Computed values

With r²SCAN with spin–orbit coupling, we obtain for CB electrons in double perovskite NbLuCa2O6 a Seebeck coefficient (1e+18 cm⁻³ doping, 300 K) of -542 μV/K, a Seebeck coefficient (1e+19 cm⁻³ doping, 300 K) of -348 μV/K, a Seebeck coefficient (1e+20 cm⁻³ doping, 300 K) of -194 μV/K and a Seebeck coefficient (1e+21 cm⁻³ doping, 300 K) of -110 μV/K.
Calculations on hole carriers in V2Nb2BaO11 in R-3m with HSE06 with spin–orbit coupling yield a Seebeck coefficient (1e+18 cm⁻³ doping, 300 K) of 604 μV/K, a Seebeck coefficient (1e+19 cm⁻³ doping, 300 K) of 406 μV/K, a Seebeck coefficient (1e+20 cm⁻³ doping, 300 K) of 210 μV/K and a Seebeck coefficient (1e+21 cm⁻³ doping, 300 K) of 98 μV/K.
Calculations on CB electrons in AuLaO3 in Pbcm with r²SCAN with spin–orbit coupling yield a Seebeck coefficient (1e+18 cm⁻³ doping, 300 K) of -684 μV/K, a Seebeck coefficient (1e+19 cm⁻³ doping, 300 K) of -486 μV/K, a Seebeck coefficient (1e+20 cm⁻³ doping, 300 K) of -288 μV/K and a Seebeck coefficient (1e+21 cm⁻³ doping, 300 K) of -96 μV/K.
With HSE06 with spin–orbit coupling, we obtain for hole carriers in Al2GeSe in I-42d a Seebeck coefficient (1e+18 cm⁻³ doping, 300 K) of 621 μV/K, a Seebeck coefficient (1e+19 cm⁻³ doping, 300 K) of 423 μV/K, a Seebeck coefficient (1e+20 cm⁻³ doping, 300 K) of 234 μV/K and a Seebeck coefficient (1e+21 cm⁻³ doping, 300 K) of 78 μV/K.
With r²SCAN with spin–orbit coupling, we obtain for holes in berlinite (AlPO4) in P3121 (remark: The holes are so heavy that they may hop rather than move in bands, which the calculation assumes) a Seebeck coefficient (1e+18 cm⁻³ doping, 300 K) of 780 μV/K, a Seebeck coefficient (1e+19 cm⁻³ doping, 300 K) of 582 μV/K, a Seebeck coefficient (1e+20 cm⁻³ doping, 300 K) of 384 μV/K and a Seebeck coefficient (1e+21 cm⁻³ doping, 300 K) of 186 μV/K.
With HSE06 with spin–orbit coupling, we obtain for holes in Cu2HgSiTe2S2 in C2 a Seebeck coefficient (1e+18 cm⁻³ doping, 300 K) of 383 μV/K, a Seebeck coefficient (1e+19 cm⁻³ doping, 300 K) of 200 μV/K, a Seebeck coefficient (1e+20 cm⁻³ doping, 300 K) of 81 μV/K and a Seebeck coefficient (1e+21 cm⁻³ doping, 300 K) of 68 μV/K.
With r²SCAN with spin–orbit coupling, we obtain for hole carriers in PtRb2H4 in P42/mnm (remark: The holes are so heavy that they may hop rather than move in bands, which the calculation assumes) a Seebeck coefficient (1e+18 cm⁻³ doping, 300 K) of 837 μV/K, a Seebeck coefficient (1e+19 cm⁻³ doping, 300 K) of 638 μV/K, a Seebeck coefficient (1e+20 cm⁻³ doping, 300 K) of 440 μV/K and a Seebeck coefficient (1e+21 cm⁻³ doping, 300 K) of 239 μV/K.
With r²SCAN with spin–orbit coupling, we obtain for CB electrons in strontium hafnate (SrHfO3) in Imma a Seebeck coefficient (1e+18 cm⁻³ doping, 300 K) of -451 μV/K, a Seebeck coefficient (1e+19 cm⁻³ doping, 300 K) of -257 μV/K, a Seebeck coefficient (1e+20 cm⁻³ doping, 300 K) of -97 μV/K and a Seebeck coefficient (1e+21 cm⁻³ doping, 300 K) of -41 μV/K.